DFT results

hexagonal FeOF [P-6m2, no. 187] by r2SCAN+U -> formation energy -2.02 eV/atom
orthorhombic La$_2$Os$_2$Zn intermetallic [Immm, no. 71] by DFT-r2SCAN -> formation energy -0.18 eV/atom
tetragonal lithium barium tin sulfide (Li$_2$BaSnS$_4$) [I-42m, no. 121] by DFT-PBE -> formation energy -1.27 eV/atom
triclinic As$_3$O$_4$F [P1, no. 1] by r2SCAN+rVV10 -> formation energy -1.45 eV/atom
tetragonal HfNi$_2$Pt intermetallic [P4/mmm, no. 123] by DFT-r2SCAN -> formation energy -0.74 eV/atom
BaLaPt2 [Fm-3m] by DFT-PBE -> formation energy -0.83 eV/atom
LiMg2AlGe2 [P-4m2] by DFT-r2SCAN -> formation energy -0.28 eV/atom
Ca6Cu5Si7 [P-62m] by DFT-r2SCAN -> formation energy -0.48 eV/atom
monoclinic barium chromium tin oxide (Ba$_3$CrSn$_2$O$_9$) [C2/m, no. 12] by r2SCAN+U -> formation energy -2.53 eV/atom
tetragonal LaVO4 [I41/amd] by DFT-r2SCAN -> formation energy -3.30 eV/atom
tetragonal LiCl·6H$_2$O [P-4, no. 81] by r2SCAN+D3 -> formation energy -1.14 eV/atom
monoclinic tantalum niobium molybdenum sulfide (TaNb$_2$MoS$_8$) [Cm, no. 8] by r2SCAN+rVV10 -> formation energy -1.15 eV/atom